crystal & system & functional & mean linear-response U [eV] & linear-response inter-site V averaged over the ligands [eV] & PBEsol+U+V d-orbital weight at the VBM [%] \\
\hline
bunsenite (NiO) & element: Ni & PBEsol+U+V & 7.51 & 0.69 & 15 \\